Within PBEsol, strontium calcium cadmium oxide (SrCa$_{2}$Cd$_{3}$O$_{6}$) (C2/m) is found to have a relative permittivity ε$_{r}$ (electronic contribution, averaged over directions) of 4.974 and a static refractive index n(0) averaged over directions of 2.230.